harmonic transition-state theory on r2SCAN+rVV10//rev-vdW-DF2 gives the surface reaction BNB_ads → BN_ads + B_ads on single-crystal Mo(321) (remark: the same calculation in rev-vdW-DF2 missed its lab check on barriers; a lower path, on which other bonds change too, may exist) a log10 of the forward rate constant in s⁻¹ (200 °C) of 7.4, a log10 of the forward rate constant in s⁻¹ (300 °C) of 8.4, a log10 of the forward rate constant in s⁻¹ (400 °C) of 9.1 and a log10 of the backward rate constant in s⁻¹ (300 °C, per site at unit coverages) of 2.2.
harmonic transition-state theory on optB88-vdW//rev-vdW-DF2 predicts that the dissociation of SiH2N(C(CH3)(NCH3))(CH3)* into Me-amd* and SiH2* on Ru(10-15) (Me-amd: N,N'-dimethylacetamidinate) (remark: the same calculation in rev-vdW-DF2 missed its lab check on barriers; further bonds break past the saddle) has a log10 of the forward rate constant in s⁻¹ (200 °C) of 12.1, a log10 of the forward rate constant in s⁻¹ (300 °C) of 12.4, a log10 of the forward rate constant in s⁻¹ (400 °C) of 12.6 and a log10 of the backward rate constant in s⁻¹ (300 °C, per site at unit coverages) of 7.9.
harmonic transition-state theory on r2SCAN+rVV10//rev-vdW-DF2 gives the reaction SiH* → H* + Si* on Si-terminated MnP-type RhSi(011) (axes b < a < c) (remark: the same calculation in rev-vdW-DF2 missed its lab check on barriers) a log10 of the forward rate constant in s⁻¹ (200 °C) of 9.4, a log10 of the forward rate constant in s⁻¹ (300 °C) of 10.1, a log10 of the forward rate constant in s⁻¹ (400 °C) of 10.5 and a log10 of the backward rate constant in s⁻¹ (300 °C, per site at unit coverages) of 8.3.
harmonic transition-state theory on RPBE//rev-vdW-DF2 gives the reaction CH3C(O)O* + O* → CH2C(O)O* + OH* on Rh(111) a log10 of the forward rate constant in s⁻¹ (200 °C, per site at unit coverages) of -8.7, a log10 of the forward rate constant in s⁻¹ (300 °C, per site at unit coverages) of -5.1, a log10 of the forward rate constant in s⁻¹ (400 °C, per site at unit coverages) of -2.5 and a log10 of the backward rate constant in s⁻¹ (300 °C, per site at unit coverages) of 5.0.
harmonic transition-state theory on r2SCAN+rVV10//rev-vdW-DF2 predicts that the reaction Al(CH3)3* + CuCl* → Al(CH3)3Cl* + Cu* on Cu(111) (remark: the same calculation in rev-vdW-DF2 missed its lab check on barriers; the path may rise further; a lower minimum lies just before the saddle; only an estimate, as no saddle converged) has a log10 of the forward rate constant in s⁻¹ (200 °C, per site at unit coverages) of 9.1, a log10 of the forward rate constant in s⁻¹ (300 °C, per site at unit coverages) of 9.9 and a log10 of the forward rate constant in s⁻¹ (400 °C, per site at unit coverages) of 10.4.
harmonic transition-state theory on r2SCAN+rVV10//rev-vdW-DF2 gives the decomposition of surface-bound Al(CH3)3 to surface-bound Al(CH3)2 and CH3 on aluminum-terminated RuAl(100) (remark: the same calculation in rev-vdW-DF2 missed its lab check on barriers) a log10 of the forward rate constant in s⁻¹ (200 °C) of 1.8, a log10 of the forward rate constant in s⁻¹ (300 °C) of 3.8, a log10 of the forward rate constant in s⁻¹ (400 °C) of 5.3, a log10 of the backward rate constant in s⁻¹ (300 °C, per site at unit coverages) of 7.8 and a log10 of the reaction probability per collision from the gas (300 °C) of -0.7.
harmonic transition-state theory on RPBE//rev-vdW-DF2 gives the reaction Ta(Cp)* → Ta(cyclo[CCHCHCHCH])* + H* on Al-terminated Al3Ta(110) a log10 of the forward rate constant in s⁻¹ (200 °C) of -6.4, a log10 of the forward rate constant in s⁻¹ (300 °C) of -3.0, a log10 of the forward rate constant in s⁻¹ (400 °C) of -0.7 and a log10 of the backward rate constant in s⁻¹ (300 °C, per site at unit coverages) of 5.0.
harmonic transition-state theory on RPBE//rev-vdW-DF2 gives the reaction Ni(CH3N(CH3)CHCH(CH3)O)(dmap)* → Ni(dmap)* + CH3N(CH3)CHCH(CH3)O* on Si-terminated NiSi2(111) (dmap: 1-dimethylamino-2-propoxide) (remark: an earlier saddle may be higher) a log10 of the forward rate constant in s⁻¹ (200 °C) of 13.0, a log10 of the forward rate constant in s⁻¹ (300 °C) of 13.1, a log10 of the forward rate constant in s⁻¹ (400 °C) of 13.1 and a log10 of the backward rate constant in s⁻¹ (300 °C, per site at unit coverages) of -2.8.
harmonic transition-state theory on optB88-vdW//rev-vdW-DF2 gives H2(ads) → 2 H(ads) on mixed-terminated (Co/Si) CoSi2(110) (remark: the same calculation in rev-vdW-DF2 missed its lab check on barriers) a log10 of the forward rate constant in s⁻¹ (200 °C) of 11.7, a log10 of the forward rate constant in s⁻¹ (300 °C) of 12.0, a log10 of the forward rate constant in s⁻¹ (400 °C) of 12.3, a log10 of the backward rate constant in s⁻¹ (300 °C, per site at unit coverages) of 11.4 and a log10 of the reaction probability per collision from the gas (300 °C) of -0.3.
harmonic transition-state theory on RPBE//rev-vdW-DF2 predicts that the reaction AlH2(Me-amd)* → AlH2* + Me-amd* on Al/Sc-terminated Al3Sc(111) (Me-amd: N,N'-dimethylacetamidinate) (remark: DFT didn't follow the whole path; the reactant is unbound in this method, so this means little) has a log10 of the forward rate constant in s⁻¹ (200 °C) of 13.0, a log10 of the forward rate constant in s⁻¹ (300 °C) of 13.1 and a log10 of the forward rate constant in s⁻¹ (400 °C) of 13.1.
harmonic transition-state theory on optB88-vdW//rev-vdW-DF2 predicts that splitting of chemisorbed CCN into adsorbed C2 and a nitrogen adatom on Si-terminated WSi2(112) with the tetragonal structure (remark: the same calculation in rev-vdW-DF2 missed its lab check on barriers; a much lower path may exist) has a log10 of the forward rate constant in s⁻¹ (200 °C) of -4.2, a log10 of the forward rate constant in s⁻¹ (300 °C) of -1.2, a log10 of the forward rate constant in s⁻¹ (400 °C) of 0.9 and a log10 of the backward rate constant in s⁻¹ (300 °C, per site at unit coverages) of 1.4.
harmonic transition-state theory on optB88-vdW//rev-vdW-DF2 predicts that the surface dissociation step HCHO* + * → CH2* + O* on Co/Si-terminated CoSi(100) (remark: the same calculation in rev-vdW-DF2 missed its lab check on barriers) has a log10 of the forward rate constant in s⁻¹ (200 °C) of 6.6, a log10 of the forward rate constant in s⁻¹ (300 °C) of 7.8, a log10 of the forward rate constant in s⁻¹ (400 °C) of 8.6, a log10 of the backward rate constant in s⁻¹ (300 °C, per site at unit coverages) of 2.8 and a log10 of the reaction probability per collision from the gas (300 °C) of 0.0.
harmonic transition-state theory on optB88-vdW//rev-vdW-DF2 predicts that Al(N(CH3)2)2F* → Al(N(CH3)2)2* + F* on the Al/Ir-terminated IrAl(110) surface (remark: the same calculation in rev-vdW-DF2 missed its lab check on barriers) has a log10 of the forward rate constant in s⁻¹ (200 °C) of 2.0, a log10 of the forward rate constant in s⁻¹ (300 °C) of 4.0, a log10 of the forward rate constant in s⁻¹ (400 °C) of 5.5, a log10 of the backward rate constant in s⁻¹ (300 °C, per site at unit coverages) of 10.7 and a log10 of the reaction probability per collision from the gas (300 °C) of 0.0.
harmonic transition-state theory on rev-vdW-DF2 predicts that the reaction IrF6* → IrF5* + F* on Ir(211) (remark: this method missed its lab check on barriers) has a log10 of the forward rate constant in s⁻¹ (200 °C) of 12.4, a log10 of the forward rate constant in s⁻¹ (300 °C) of 12.4, a log10 of the forward rate constant in s⁻¹ (400 °C) of 12.4, a log10 of the backward rate constant in s⁻¹ (300 °C, per site at unit coverages) of -1.5 and a log10 of the reaction probability per collision from the gas (300 °C) of 0.0.
harmonic transition-state theory on r2SCAN+rVV10//rev-vdW-DF2 gives the reaction SiF2CH3* → CH3* + SiF2* on Ni/Si-terminated NiSi(111) (remark: the same calculation in rev-vdW-DF2 missed its lab check on barriers; a stray imaginary mode, so a lower structure may lie near) a log10 of the forward rate constant in s⁻¹ (200 °C) of 4.2, a log10 of the forward rate constant in s⁻¹ (300 °C) of 5.7, a log10 of the forward rate constant in s⁻¹ (400 °C) of 6.7 and a log10 of the backward rate constant in s⁻¹ (300 °C, per site at unit coverages) of 1.5.
harmonic transition-state theory on RPBE//rev-vdW-DF2 gives Mo(NH3)Cl4* → MoCl4* + NH3* on the Mo/N-terminated β-Mo2N(001) surface (remark: only an estimate, as no saddle converged) a log10 of the forward rate constant in s⁻¹ (200 °C) of 6.6, a log10 of the forward rate constant in s⁻¹ (300 °C) of 8.1 and a log10 of the forward rate constant in s⁻¹ (400 °C) of 9.1.